- diamond(100)-(2×1), with one H on each dimer atom, etch step (*C)2(*CH)CH + Br(g) → (*C)2(*CH)C• + HBr(g) (Br• taking H), 1.01 nm² cell: r2SCAN+rVV10 (remark: not checked against measurements; without the halogen atom's spin-orbit coupling) reaction energy (from the separated reactants to the separated products) 0.55 eV
- surface reaction Ir(CH₂CHCH₂)(ads) + H(ads) → Ir(ads) + CH₃CHCH₂(ads) on Ir(100): RPBE//rev-vdW-DF2 (remark: this method puts whole depositions too far uphill) reaction energy (each species adsorbed separately) 0.41 eV
- Si₃H₈* + Cl* → SiH₃SiH₂SiH₂* + HCl* step on Si-terminated WSi₂(112) (tetragonal phase) at 8.0 nm⁻² Cl precoverage, in-plane cell area 1.24 nm²: RPBE//rev-vdW-DF2 (remark: not checked against measurements; the surface itself rearranges; the layer rearranges into a lower form than its reference; the layer has a lower arrangement that the search missed; may include a further rebuilding of the surface) reaction energy (each species adsorbed separately) 0.90 eV
- H elimination from adsorbed H₂O to adsorbed OH on Si-terminated PtSi(011) (lattice axes b < a < c) carrying 15.8 preadsorbed Si/nm², in-plane cell area 1.58 nm²: rev-vdW-DF2 (remark: not checked against measurements; the surface itself rearranges; the layer rearranges into a lower form than its reference; an adsorbed state may be short-lived; the search may have missed a lower arrangement of the layer) reaction energy (each species adsorbed separately) -1.66 eV
- otherwise clean GaAs(001)-β2(2×4), reaction C(CH3)3* → H* + CH2C(CH3)2(g) (β-hydride elimination; the group's β H atom goes to the Ga atom that bore the alkyl) at a threefold atom at the trench's edge and the dimer atom that it bears (Ga-C(CH3)3 and bare As), 2.55 nm² cell: HSE06-D3(BJ)//r2SCAN+rVV10 (remark: not checked against measurements) reaction energy (to the separated products) 1.50 eV, reaction energy (to the adsorbed products, before desorption) 0.97 eV, desorption energy of the gaseous product 0.54 eV
- reaction TiCpCl2* → TiCl2* + (Cp)* on Si/Ti-terminated Ti5Si3(0001): r2SCAN+rVV10//rev-vdW-DF2 (remark: this method puts whole depositions too far uphill; run without spin, with rev-vdW-DF2's change with spin added; the program warned about an electronic state; an adsorbate's ring lies on the surface, and has nearly left its metal) reaction energy (each species adsorbed separately) 0.21 eV
- the reaction Ni(C2H5)Cl* → Ni(C2H4)Cl* + H* on Ni(111): rev-vdW-DF2 (remark: this method puts whole depositions too far uphill) reaction energy (each species adsorbed separately) -0.39 eV
- phosphosilicate glass (PSG) with P:Si = 1:8 (Si₃₂P₄O₇₄ model), reaction P-O + HBr → P-Br + H-O of one molecule with one P-O bond, for cleavage of one typical 1.55 Å bond between the P under attack (bound to 4 O) and the departing O (bound to 1 P and 1 Si, bond angle 152°): rev-vdW-DF2 on r2SCAN+rVV10 geometries (remark: the same calculation in r2SCAN+rVV10 missed its lab check on reaction energies; the glass is a bond-switching model) reaction energy (from the free gas and the empty glass, negative if favourable) 1.22 eV